At the r2SCAN level, MgTlBr3 in P6_3/mmc, No. 194 shows a magnetic moment of 0.00 μB per atom. According to r2SCAN, TiCaBaGeO6 in R3m, No. 160 has a magnetic moment of 0.00 μB per atom. According to r2SCAN+rVV10, Rb3SbTe4 in I-43m, No. 217 has a magnetic moment of 0.00 μB per atom. At the r2SCAN level, Al2Rh in I4/mmm, No. 139 shows a magnetic moment of 0.00 μB per atom. At the r2SCAN level, Ta4BeN5 in R3m, No. 160 (remark: the magnetic order is undecided) shows a magnetic moment of 0.00 μB per atom. At the r2SCAN+rVV10 level, RbK4Cl5 in I4/m shows a magnetic moment of 0.00 μB per atom. According to PBE, CoLi2H5 in Cmcm, No. 63 has a magnetic moment of 0.00 μB per atom. According to r2SCAN, MnSr3AsF5 in R3m, No. 160 has a magnetic moment of 0.00 μB per atom. According to r2SCAN+rVV10, Zr2SeS3 in P-3m1, No. 164 has a magnetic moment of 0.00 μB per atom. At the r2SCAN+rVV10 level, PbKPS4 in Pnma, No. 62 shows a magnetic moment of 0.00 μB per atom. At the r2SCANh level, CdHfTeO6 in P321 shows a magnetic moment of 0.00 μB per atom. According to PBE, FeBe4Si in F-43m has a magnetic moment of 0.00 μB per atom. According to PBE, CsCl-type CuZr has a magnetic moment of 0.20 μB per atom. At the r2SCAN+U+rVV10 level, FeCuK2Cl6 in P4/m, No. 83 (remark: the magnetic order is undecided) shows a magnetic moment of 0.00 μB per atom. At the PBE level, rock-salt InAs in Fm-3m, No. 225 shows a magnetic moment of 0.00 μB per atom. At the r2SCAN+rVV10 level, NbTl3Se4 in I-43m, No. 217 shows a magnetic moment of 0.00 μB per atom. According to r2SCAN+U, Mn2La2Sr5O10 in I4/mmm, No. 139 (remark: the magnetic order is undecided) has a magnetic moment of 0.42 μB per atom. At the r2SCAN+U level, NiMnF4 in P2/c shows a magnetic moment of 0.50 μB per atom. At the r2SCAN+D4 level, GaBr3 in I222, No. 23 shows a magnetic moment of 0.00 μB per atom. According to r2SCAN+rVV10, InSiI5 in Cmme, No. 67 has a magnetic moment of 0.00 μB per atom. At the r2SCAN+U level, CrMnCuO4 in Imma, No. 74 shows a magnetic moment of 0.86 μB per atom. According to r2SCAN0, ScLiRb2F6 in Fm-3m, No. 225 has a magnetic moment of 0.00 μB per atom. At the r2SCAN level, IrLi4O4 in P2/m, No. 10 (remark: the magnetic order is undecided) shows a magnetic moment of 0.00 μB per atom. At the r2SCAN+rVV10 level, AcOCl in R-3m, No. 166 shows a magnetic moment of 0.00 μB per atom.